Simulation summary

The band of the Si-H stretch of SiH bonded to Ge and two Si (one mode per cell) at the reacting site before the step SiH4(g) → SiH3* + H* (at two bonded surface atoms (bare Ge and bare Ge)) on otherwise hydrogen-terminated Si(110) surface (1.3 nm² cell) was studied in rev-vdW-DF2, where its harmonic wavenumber equals 2049 cm-1.
Within PBEsol at r2SCAN's lattice, a vacancy–boron defect pair (V_O–B_Si) in low quartz (silicon dioxide) (charge 0, C1 symmetry, local vibrational mode: the 3rd highest of 4, in a phonon gap) (remark: its lab check passed, but had no case like this) is found to have a harmonic wavenumber of 906 cm-1.